Calculated properties

[GW (G0W0 from PBE)] hexagonal GaN [P63/mmc, No. 194]: calculated E_g = 2.43 eV; vs experiment: GaN (phase not stated): band gap = 3.5 eV (300 K, direct, approximate)
[DFT (PBEsol)] TaNbAl6 [C2/m], +0.8% uniaxial strain along [001]: calculated E_g = 0.00 eV
[HSE06@PBE] trigonal In8Te3Se3S2 [P3m1, No. 156], -2.4% uniaxial strain along [1-100]: calculated E_g = 0.74 eV
[DFT (PBE)] orthorhombic Hf2PbSrO6 [Pmm2, No. 25], -1.5% biaxial strain in the (001) plane: calculated E_g = 3.53 eV
[GW (G0W0 from PBE)] B2 RbI, +1% biaxial strain in the (001) plane: calculated E_g = 5.48 eV; vs experiment: unstrained RbI (rocksalt, Fm-3m): band gap = 6.1 eV
[DFT (r2SCAN)] Ca3Hg2 [P4/mbm], +1.5% biaxial strain in the (110) plane: calculated E_g = 0.00 eV
[DFT (PBEsol)] rhombohedral PdCaF6 [R-3, No. 148], -3% biaxial strain in the (0001) plane, other dimensions held: calculated E_g = 2.12 eV
[PBE+SOC] tetragonal WSi2, -2.4% biaxial strain in the (001) plane, other dimensions held: calculated E_g = 0.00 eV; vs experiment: WSi2 (hexagonal, P6222): band gap = 0.4 eV (film, thermal gap from intrinsic region above 800 K, metastable phase, sheet resistivity vs temperature)
[DFT-LDA] monoclinic Al5Cu4Pt [C2/m, No. 12]: calculated E_g = 0.00 eV
[DFT (PBEsol)] rhombohedral Al2BiLaO6 [R32, No. 155], +1.12% shear strain between [1-100] and [0001] (remark: doubtful: the cells may differ in a second way, such as a distortion that only some of them made, so their differences needn't come from the stated change): calculated E_g = 2.84 eV
[hybrid DFT (HSE06)] MoTe2, 2D slab: calculated E_g = 1.57 eV
[HSE03] tetragonal LiKTe [P4/nmm, No. 129], +2% biaxial strain in the (001) plane: calculated E_g = 2.97 eV
[rev-vdW-DF2] hexagonal PbCl2 [P63mc, No. 186]: calculated E_g = 2.88 eV; vs experiment: PbCl2 (orthorhombic, Pnma): band gap = 4.88 eV (298 K)
[hybrid DFT (HSE06)] monoclinic ordered W0.25Mo0.75O3 [Pm, No. 6], +1% uniaxial strain along [100]: calculated E_g = 2.82 eV
[DFT (PBE)] monoclinic ordered Hf0.5Zr0.5O2 [P21/m, No. 11]: calculated E_g = 4.26 eV
[PBE+rVV10L] orthorhombic SnCu2Ag [Pmn21, No. 31], +1% biaxial strain in the (001) plane: calculated E_g = 0.00 eV